First-principles data

| Crystal | Symmetry | Case | Functional | Remark | Isotropic ⁷³Ge hyperfine coupling a [MHz] | Axial ⁷³Ge hyperfine coupling b (A∥ = a + 2b) [MHz] |
|---|---|---|---|---|---|---|
| quartz-type GeO2 | - | nearest-neighbor Hf_Ge–Hf_Ge pair, charge +1, spin 1/2, about C1 symmetry, nucleus: Ge with 4 O at 1.72 to 1.75 Å, 3.68 Å from the atom with the most spin | r²SCAN on HSE06 geometries | a lower, rearranged state exists; the isotropic part lacks core polarization | 3.48 | -0.09 |
| Ge | - | Y_Ge, at the measured lattice, charge 0, spin 1/2, about C3v symmetry, nucleus: Ge with 4 Ge at 2.46 to 2.52 Å, 2.52 Å from the atom with the most spin, mean of 3 alike | DD-PBE0 on HSE06 geometries | this charge is never the stable one; probably depends on the cell's size; sensitive to the k-mesh; the isotropic part lacks core polarization | -10.4 | -1.36 |
| m-ZrO2 | - | nearest-neighbor Ge_Zr–Al_Zr pair, charge 0, spin 1/2, about C1 symmetry, nucleus: Ge with 4 O at 1.80 to 1.83 Å, part of the defect, 2.7 Å from the atom with the most spin | PBEsol on HSE06 geometries | a lower, rearranged state exists; the isotropic part lacks core polarization | 4.67 | 0.10 |
| zinc-blende SiGe | F-43m | S_Si, an ordered alloy, charge +1, spin 1/2, about Td symmetry, nucleus: Ge with 4 Si at 2.40 Å, 7.75 Å from the atom with the most spin, mean of 12 alike | DD-PBE0 on HSE06 geometries | the isotropic part lacks core polarization | -2.33 | -0.10 |
| C-type Y2O3 | - | nearest-neighbor H_i–Ge_Y pair, charge +1, spin 1/2, on the Y site with 6 O at a mean 2.28 Å, about C1 symmetry, nucleus: Ge with 3 O at 1.81 to 1.85 Å, part of the defect and with the most spin | DD-PBE0 on HSE06 geometries | this charge is never the stable one; the isotropic part lacks core polarization | -611 | -18.4 |